Computed values

| formula | space group | case | method | remark | result |
|---|---|---|---|---|---|
| ZB InP | - | C_P–S_P complex, charge 0 | r2SCAN | such values missed their lab check, which had only other elements; one k-point can split like atoms by about 0.3 eV | initial-state In 3d binding-energy shift from the perfect crystal (one atom 1.4 Å from the defect's centre) 0.14 eV; initial-state In 3d binding-energy shift from the perfect crystal (mean over 2 atoms 3.0 Å from the defect's centre) -0.24 eV; initial-state In 3d binding-energy shift from the perfect crystal (mean over 2 atoms 3.4 Å from the defect's centre) 0.39 eV; initial-state P 2p binding-energy shift from the perfect crystal (mean over 4 atoms 3.5 Å from the defect's centre) 0.00 eV; initial-state In 3d binding-energy shift from the perfect crystal (one atom 4.1 Å from the defect's centre) -0.24 eV; initial-state In 3d binding-energy shift from the perfect crystal (one atom 4.5 Å from the defect's centre) 0.47 eV |
| CuAu-I ordered InGaAs2 | P-4m2 | Si on Ga's site next to Zn on Ga's site, In and Ga in alternate (001) planes (the real alloy is mostly random), charge 0 | r2SCAN | such values missed their lab check, which had only other elements; one k-point can split like atoms by about 0.3 eV | initial-state In 3d binding-energy shift from the perfect crystal (mean over 4 atoms 3.6 Å from the defect's centre) 0.03 eV; initial-state Ga 2p binding-energy shift from the perfect crystal (mean over 2 atoms 4.6 Å from the defect's centre) 0.12 eV; initial-state In 3d binding-energy shift from the perfect crystal (one atom 5.5 Å from the defect's centre, the lower in value of 2 sorts there) -0.11 eV; initial-state In 3d binding-energy shift from the perfect crystal (one atom 5.5 Å from the defect's centre, the higher in value of 2 sorts there) 0.13 eV; initial-state Ga 2p binding-energy shift from the perfect crystal (one atom 6.2 Å from the defect's centre) 0.13 eV |